Simulation summary

La3Pd4 (R-3, no. 148) by r2SCAN → modulus of rigidity 17 GPa, Young's modulus 47 GPa
LiSrBi (Pnma, no. 62) by r2SCAN → K0 32 GPa
ThIr3B2 (P6/mmm) by PBEsol → K0 276 GPa
Cu2GeTeS2 (Imm2, no. 44) by Meep, on r2SCAN+rVV10 with the gap of HSE06 → flat-lens zone efficiency at λ = 532 nm 10.1 %
Ca4Rh3C5 (C2/m, no. 12) by r2SCAN → total magnetic moment per atom 0.00 μB per atom
Sc3N2(01-15) slab (R-3m, no. 166) by r2SCAN → surface formation energy 1.32 J/m²
K3Sr2SbO6(131) slab (C2/m, no. 12) by r2SCAN → ionization potential (IP) 3.45 eV
CeOs2Si2 (I4/mmm, no. 139) by PBEsol → blueshift of the highest-frequency Raman-active mode under 1% linear compression 32.2 cm^-1